Simulation summary

tetragonal GaZnHf4 (P4/mcc), (101) face, 8.1 Å thick layer; HSE (remark: doubtful: it includes the strain energy of another functional's geometry); E_surf: 1.86 J m⁻²